{"formula": "the gas-phase ion-pair formation e⁻ + SeO2F → SeO2⁺ + F⁻ + e⁻", "xc": "CCSD(T)//ωB97X-D3(BJ)", "remark": "not checked against measurements", "0 K thermochemical threshold energy [eV]": 10.07}